DFT results

ωB97M(2)//PBE0-D3(BJ) run on gas-phase reaction Ti(tBu)Cl3 → TiHCl3 + Me2C=CH2 (remark: not checked against measurements) finished: single-step enthalpy barrier at 298 K = 138.9 kJ mol⁻¹
transition-state theory on rev-vdW-DF2//r²SCAN+rVV10 run on clean TiN(100), isopropoxodimethylaluminium adsorbed, 1.16 nm² cell, gas at 10 Pa (remark: not checked against measurements) finished: log10(equilibrium coverage) of the molecularly adsorbed species at 250 °C, as a fraction of sites and with reactions neglected = 0.0
r2SCAN meta-GGA run on vacancy-compensated Be-doped Pca2₁ HfO2, Be on 6.25% of cation sites and vacancies on 3.12% of O sites, stress-free, one quasi-random Hf30Be2O62 cell, uniform polarization reversal with the polar and spacer layers swapping roles (remark: the same calculation in r2SCAN+rVV10 missed its lab check; another path to the same state is lower; real films switch at far lower fields) finished: Ec,int from the path's maximum slope, forward direction = 20.6 MV/cm, intrinsic coercive field from max. dE/dP along the path, backward switching = 11.8 MV/cm
CCSD(T)//ωB97X-D3(BJ) run on homogeneous gas-phase silylation step TiI4 + Si2H6 → Ti(SiH3)I3 + SiH3I (remark: not checked against measurements) finished: heat of reaction ΔH at 298 K = 84.5 kJ mol⁻¹
PW6B95-D3(BJ)//ωB97X-D3(BJ) run on the product complex of the gas-phase ligand exchange Al(CH3)2Cl + AlH3 → AlH(CH3)2 + AlH2Cl, singlet (remark: not checked against measurements) finished: H − H(separated reactants) at 298 K = -133.0 kJ mol⁻¹
ωB97M-V//ωB97X-D3(BJ) run on reaction SiH2(C2H4)(g) + e⁻ → SiH2⁻(g) + C2H4(g) (remark: not checked against measurements) finished: reaction threshold energy from thermochemistry at 0 K = 0.90 eV
scalar-relativistic LDA run on single gas-phase pair of neutral V and Os atoms, lowest electronic state found, relative to the separate atoms (remark: not checked against measurements; lacks spin-orbit coupling, which matters here) finished: interatomic potential at 1 Å = 121.9 eV, interatomic potential at 1.1 Å = 68.65 eV, interatomic potential at 1.2 Å = 36.66 eV, interatomic potential at 1.3 Å = 17.25 eV, interatomic potential at 1.4 Å = 5.771 eV, interatomic potential at 1.5 Å = -0.810 eV
r²SCAN+SOC + Boltzmann transport with a constant relaxation time run on CdTi2C in P6_3/mmc, No. 194, r2SCAN structure (remark: the same calculation in r2SCAN missed its lab check on Hall coefficients for a constant mean free path; a component's sign depends on the scattering that is assumed; so anisotropic that a polycrystal's value can lie far from the mean) finished: ordinary Hall coefficient R0 at 295 K in a weak field parallel to a (negative for electron-like carriers) = 6.94 ×10⁻¹⁰ m³/C, initial slope dρ_H/dB of the ordinary Hall resistivity at 295 K for B ∥ c (negative if electron-like) = -0.194 ×10⁻¹⁰ m³/C, direction-averaged ordinary low-field Hall coefficient RH at 295 K (negative for electrons) = 4.56 ×10⁻¹⁰ m³/C
r²SCAN on r²SCAN+rVV10 geometries run on (101) face of alpha-cristobalite SiO2 carrying 4.9 hydroxyls per square nanometre as single silanols, Cl atom (in AlCl2; bonded to Al; accepting an H bond from O; one of 2 alike) of the adsorbed product of the step O-H* + AlCl3 → O-AlCl2* + HCl, coverage 0.61 per nm² (remark: the product may have lower forms) finished: Bader charge on Cl in the ground state = -0.80 e, q_Bader(Cl) with the core hole (hole charge included) = 0.04 e, increase in the adsorbate's Bader electron population with the core hole (an overestimate of the charge transfer) = 0.11, highest minus lowest initial-state Cl 2p3/2 core-level shift (CLS) among like atoms = 0.09 eV
scalar-relativistic CCSD(T) run on an isolated pair of neutral Ni and Te atoms, lowest electronic state found, relative to the separate atoms (remark: not checked against measurements) finished: interatomic potential at 1.2 Å = 60.40 eV, interatomic potential at 1.3 Å = 37.86 eV, interatomic potential at 1.4 Å = 22.99 eV, interatomic potential at 1.5 Å = 13.49 eV, interatomic potential at 1.6 Å = 7.347 eV
optB88-vdW//rev-vdW-DF2 run on the reaction Ru(MeCp)* → Ru* + (MeCp)* on Ru(0001) (remark: this method puts whole depositions too far uphill) finished: surface reaction energy ΔE, each adsorbate in its own cell = 0.14 eV
transition-state theory on r²SCAN+rVV10 run on non-crystalline Al2O3 with 7.2 surface OH groups per square nanometer, reaction [C6H5N]H* + MoO2Br2 → [C6H5N]MoO2Br* + HBr at a full inhibitor layer of aniline (bound by aniline + OH* → C6H6N* + H2O; 4.5 per nm²), less one molecule per cell,, 1.11 nm² cell, gas at 10 Pa (remark: not checked against measurements; one patch of a glass that a learned potential made; the slab has a lower form; with estimated vibrations) finished: Arrhenius Ea of the reaction from the adsorbed state at 400 °C = 1.17 eV, base-10 logarithm of the Arrhenius A factor for reaction from the adsorbed precursor state in s⁻¹ at 400 °C = 13.2, common logarithm of the forward reaction rate coefficient (per second, from the adsorbed state) at 400 °C = 4.5, log10 kr (reverse reaction, kr in s⁻¹) at 400 °C = 9.3, log10 of the fraction of impinging molecules that react at 400 °C = -7.9
r2SCAN meta-GGA run on amorphous In-Ga-Zn-O (In:Ga:Zn = 2:1:2), Zn atom (neighbours O at 1.91, 1.97 and 1.99 Å; H at 1.79 Å; nearest metal In at 2.94 Å; 1.79 Å from the defect) at an O vacancy holding two H (charge +1; as two H on metals; the missing O was bonded to 3 In and 1 Zn; nearest metals In at 2.0 Å, Zn at 2.1 Å, In at 2.3 Å, In at 2.5 Å and Zn at 3.6 Å) (remark: a learned potential made the glass; the structure isn't a minimum in HSE06; the isotropic part lacks core polarization; this form is never the stable one in HSE06) finished: Fermi contact term a_iso for ⁶⁷Zn = 0.1 MHz, ⁶⁷Zn hyperfine tensor eigenvalue closest to zero = -0.8 MHz, intermediate-magnitude ⁶⁷Zn A-tensor principal component = -2.4 MHz, principal ⁶⁷Zn HFCC (largest in magnitude) = 3.4 MHz
rev-vdW-DF2 run on Zr(NMe2)4 adsorbed on Ir(111), with a quarter layer of O in fcc hollows (2×2), coverage 0.98 per nm², intact (remark: not checked against measurements) finished: adsorption energy (negative if bound) = -3.24 eV
CCSD(T)//ωB97X-D3(BJ) run on gas-phase dissociative ionization e⁻ + AlHMeCl → AlHCl⁺ + CH3 + 2 e⁻ (remark: not checked against measurements) finished: reaction threshold energy from thermochemistry at 0 K = 10.95 eV
r2SCAN meta-GGA run on Σ67 (337)[1-10] symmetric tilt grain boundary in rock-salt TaC finished: radius of the largest empty sphere, measured to the nearest atom center = 2.20 Å
transition-state theory on rev-vdW-DF2//r²SCAN+rVV10 run on bare TiSi2 (C54) (001), reaction Hf(NMe2)4 → C8H23HfN4* + H* (by C-H scission; Hf(NMe2)4 = tetrakis(dimethylamido)hafnium) at a full inhibitor layer of (dimethylamino)trimethylsilane (bound by SiMe3(NMe2) → SiC3H9* + C2H6N*; 1.3 per nm²), 1.57 nm² cell, gas at 10 Pa (remark: not checked against measurements; assumes that the H is carried off; the slab has a lower form; with estimated vibrations) finished: log10 of the net rate per site in s⁻¹ at 150 °C, ignoring competing reactions = -12.1, log10 of the net rate per site in s⁻¹ at 250 °C, ignoring competing reactions = -11.2, log10 of the net rate per site in s⁻¹ at 350 °C, ignoring competing reactions = -10.5
RPA@PBEsol//r²SCAN+rVV10 run on AlMe3 adsorbed on β-Si3N4(10-10) with 4.5 NH2 and 4.5 NH per nm², coverage 0.76 per nm², intact (remark: not checked against measurements; counts from the monomer, though the vapour can be largely dimers) finished: adsorption energy (negative if bound) = -1.39 eV
r2SCAN meta-GGA run on amorphous In-Ga-Zn-O (In:Ga:Zn = 2:1:1), In atom (with a share of the trapped electrons; neighbours O at 2.15, 2.18, 2.19, 2.22 and 2.33 Å; nearest metal Ga at 3.06 Å; 2.11 Å from the defect) at an O vacancy (charge 0; the missing O was bonded to 2 In and 2 Zn; nearest metals Zn at 1.6 Å, Zn at 1.9 Å, In at 2.1 Å, In at 2.5 Å and Ga at 3.4 Å) (remark: a learned potential made the glass) finished: change in s-orbital occupation in the atomic sphere relative to the same atom in the defect-free structure = 0.05
HSE06 hybrid DFT run on zincblende cadmium monosulfide in F-43m, No. 216, As_S center (remark: a charge may not be stable; an unsure finite-size correction; not checked against measurements) finished: ε(5+/3+) − Ev = 0.03 eV, Ec − ε(5+/3+) = 2.08 eV
harmonic transition-state theory on optB88-vdW//rev-vdW-DF2 run on Si2H6* → SiH3SiH2* + H* on Mo(110) precovered with 4.5 N(CH3)2/nm², 1.12 nm² cell (remark: the same calculation in rev-vdW-DF2 missed its lab check on clean surfaces' barriers; the saddle is mainly another motion than the bond's breaking) finished: log10 of the reactive sticking coefficient at 300 °C, neglecting site blocking by the layer = -8.9
ωB97M-V//ωB97X-D3(BJ) run on gas-phase dissociation Zr(MeCp)Me(OMe)⁺ → Zr(MeCp)Me⁺ + OCH3 (remark: not checked against measurements) finished: E_diss at 0 K = 4.97 eV
HSE06 on r²SCAN geometries run on a-Ga-Zn-O (cation ratio Ga:Zn = 5:1), O atom (neighbours Ga at 1.79 Å (which has 3 O), Ga at 1.82 Å (4 O), Zn at 2.08 Å (5 O); 3.11 Å from the defect) at an O vacancy holding one H (charge 0; as H on metal; the missing O was bonded to 2 Ga and 1 Zn; nearest metals Ga at 1.8 Å, Ga at 2.0 Å, Zn at 2.4 Å, Ga at 3.1 Å and Ga at 3.1 Å) (remark: not checked against measurements; a learned potential made the glass; this form is never the stable one in HSE06) finished: A_iso(¹⁷O) = -8.7 MHz, ¹⁷O hyperfine tensor eigenvalue closest to zero = 3.3 MHz, ¹⁷O hyperfine principal value (intermediate in magnitude) = 3.8 MHz, largest-magnitude principal component of the oxygen-17 hyperfine interaction = -33.0 MHz
optB88-vdW on rev-vdW-DF2 geometries run on clean cobalt (0001) surface, ordered monolayer of the sulfonic acid C4H10O3S (R-SO3H → RSO3* + ½ H2, R = butyl), 3.17 molecules per nm², 1 per cell (remark: not checked against measurements; noisy by about 0.05 eV) finished: substrate workfunction (WF) before SAM deposition = 5.23 eV